Computed values

At the r2SCAN on HSE06 geometries level, a N-on-O antisite (N_O) in orthorhombic disilicon dinitride oxide (No. 36) (charge +1, spin 1, about Cs symmetry, nucleus: N with 2 Si at 1.77 Å, part of the defect and with the most spin) (remark: HSE06, which gave the structure, may spread the hole too far) shows a ¹⁴N nuclear quadrupole coupling constant of -3.31 MHz and a site spin magnetisation (Voronoi-cell integration) of 1.411 electrons. According to r2SCAN+rVV10, 2,2,6,6-tetramethyl-3,5-heptanedione (enol) adsorbed on α-cristobalite SiO2(101) with 2.4 OSiMe3 and 2.4 OH per nm² (coverage 0.61 per nm², intact) (remark: not checked against measurements; one of several forms of this termination) has an energy of adsorption, negative when adsorption is favorable of -0.79 eV. According to LDA, PbTiO3 perovskite ((001) film at -3% biaxial strain, space group P4mm, pseudocubic axes a ≤ b) (remark: not checked against measurements; functionals give different forms of the perovskite cell) has an a of 3.805 Å, a b lattice parameter of 3.805 Å, a length of lattice vector c of 4.202 Å, a formula unit volume Vfu of 60.85 Å3 and a mean angle subtended at a shared anion by adjacent octahedral cations of 165.5 °. According to detailed balance with unit sticking on optB88-vdW//rev-vdW-DF2, Zn(C2H5)Cl adsorbed on the Ir (111) facet (remark: the same calculation in rev-vdW-DF2 missed its lab check on binding energies; a bond is so stretched that an adsorbate may be little more than its pieces; some starts fell apart, so it may be short-lived) has a desorption rate constant at 200 °C, log10(k/s⁻¹) of -1.1, a desorption rate constant at 300 °C, log10(k/s⁻¹) of 1.8 and a desorption rate constant at 400 °C, log10(k/s⁻¹) of 3.8.